Calculated properties

## the reaction C2H5* → C2H4* + H* on Si-terminated ZrSi2(021) (axes c < a < b)
rev-vdW-DF2 results
remark: not checked against measurements
ΔE of reaction with adsorbates at infinite separation: 0.27 eV

## SiBrI2* → SiI2* + Br* on the Si-terminated tetragonal MoSi2(112) surface
optB88-vdW//rev-vdW-DF2 results
remark: not checked against measurements; a pose with a barely broken bond is lower
ΔE of reaction with adsorbates at infinite separation: -0.39 eV

## CH3C* → CH3* + C* on Mo(111)
r2SCAN+rVV10//rev-vdW-DF2 results
remark: not checked against measurements
ΔE of reaction with adsorbates at infinite separation: -0.03 eV

## elementary step Ru(CH2CHCH2)2* + O* → Ru(CH2CHCH2)(CH2CCH2)* + OH* on Ru(0001)
r2SCAN+rVV10//rev-vdW-DF2 results
remark: this method puts whole depositions too far uphill
ΔE of reaction with adsorbates at infinite separation: 0.36 eV

## the reaction CH2C(N)CH2O* + O* → CH2C(N)CHO* + OH* on Cu(111)
optB88-vdW//rev-vdW-DF2 results
remark: not checked against measurements
ΔE of reaction with adsorbates at infinite separation: -0.57 eV

## a-WO3 with 4.1 OH/nm² (W native oxide model), reaction Si(nPr)(OMe)3 → Si(nPr)(OMe)2* + OMe* (Si(nPr)(OMe)3 = trimethoxy(propyl)silane), in-plane cell area 1.46 nm²
optB88-vdW//r2SCAN+rVV10 results
remark: not checked against measurements; one patch of a glass that a learned potential made
ΔE_rxn (separated reactants → adsorbed products): -1.51 eV

## elementary step Mo(NH2)Cl* + H* → Mo(NH2)* + HCl* on β-Mo2N(001) with mixed Mo/N termination
RPBE//rev-vdW-DF2 results
remark: this method puts whole depositions too far uphill; the program warned about an electronic state
ΔE of reaction with adsorbates at infinite separation: 2.63 eV

## the reaction Co(Me-amd)* + H* → Co* + HMe-amd* on Al/Co-terminated CoAl(110), HMe-amd: N,N'-dimethylacetamidine, Me-amd: N,N'-dimethylacetamidinate
rev-vdW-DF2 results
remark: this method puts whole depositions too far uphill; the program warned about an electronic state
ΔE of reaction with adsorbates at infinite separation: 0.34 eV

## amorphous SiO2 with 4.1 OH per nm², reaction [C5H13O2Si]* + Ru(PhEt)(Et-chd) → [C5H13O2Si]Ru(PhEt)* + Et-chd (Ru(PhEt)(Et-chd) = (1-ethyl-1,4-cyclohexadiene)(ethylbenzene)ruthenium) at a full inhibitor layer of trimethoxy(propyl)silane (bound by Si(nPr)(OMe)3 + H* → SiC5H13O2* + CH4O; 2.8 per nm²), less one molecule per cell,, 1.45 nm² cell
rev-vdW-DF2//r2SCAN+rVV10 results
remark: not checked against measurements; one patch of a glass that a learned potential made; the separated products may be too high; the slab has a lower form
ΔEr for non-interacting reactants going to non-interacting products: 2.36 eV

## the reaction Al(C2H5)2* + RhCl3* → Al(C2H5)2Cl* + RhCl2* on Al/Rh-terminated RhAl(110)
optB88-vdW//rev-vdW-DF2 results
remark: this method puts whole depositions too far uphill
ΔE of reaction with adsorbates at infinite separation: -1.06 eV

## the reaction IrCl* → Ir* + Cl* on Al/Ir-terminated IrAl(110)
optB88-vdW//rev-vdW-DF2 results
remark: this method puts whole depositions too far uphill
ΔE of reaction with adsorbates at infinite separation: 0.54 eV

## amorphous SiBCN with 8% H (modelled as Si28B24N54C8H10), reaction Si-C + H2O → Si-OH + H-C of one molecule with one Si-C bond, at one 1.93 Å bond picked for a low transition state, with the attacked Si bonded to 3 N and 1 C, and the leaving C to 2 B and 2 Si at angles of 95°, 112° and 129° to the bond
PBE0-D3(BJ) on r2SCAN+rVV10 geometries results
remark: the same calculation in r2SCAN+rVV10 missed its lab check on reaction energies; the glass is a bond-switching model; this glass's gap and easiest reactions may be those of defects
ΔE_rxn (vs. free molecule + empty glass, negative = favourable): -1.33 eV

## dissociation of adsorbed PH2 into adsorbed PH and an adsorbed H atom on Si-terminated IrSi(011) (axes b < a < c)
optB88-vdW//rev-vdW-DF2 results
remark: not checked against measurements
ΔE of reaction with adsorbates at infinite separation: -0.02 eV

## *Al(C2H5)3 → *Al(C2H5)2 + *C2H5 on the Al-terminated (100) facet of RuAl
RPBE//rev-vdW-DF2 results
remark: this method puts whole depositions too far uphill
ΔE of reaction with adsorbates at infinite separation: 0.01 eV

## H* + MoF6* → HF* + MoF5* on Si-terminated Mo3Si(110)
optB88-vdW//rev-vdW-DF2 results
remark: this method puts whole depositions too far uphill
ΔE of reaction with adsorbates at infinite separation: -0.08 eV

## reaction Ir(cod)(Cp)* → Ir(cyclo[CCHCHCHCH])(cod)* + H* on Ir(111), cod: 1,5-cyclooctadiene
optB88-vdW//rev-vdW-DF2 results
remark: this method puts whole depositions too far uphill
ΔE of reaction with adsorbates at infinite separation: -2.65 eV